We ran SCAN on Ag2ZnSiS2Se2 in Fmm2 (remark: doubtful: it includes the strain energy of another functional's geometry) and found that its ΔHf is -0.47 eV/atom.
We ran SOGGA on Sr2Mn3As2O2 in I-4m2 and found that its volume per atom is 16.1 Å³/atom.
When TiRh2Al in Fm-3m is calculated with DFT-PBEsol, the mean density of states in a window of roughly ±0.2 eV centred on EF is 0.834 states/eV per atom and the average Fermi velocity is 2.612 10⁵ m/s.
When Sr2Co6Al3Ga in P-6m2 is calculated with SevenNet-0 (machine-learned potential), the transverse elastic wave velocity in the polycrystal is 3.020 km s⁻¹ and the Debye temperature from elastic constants is 398.1 K.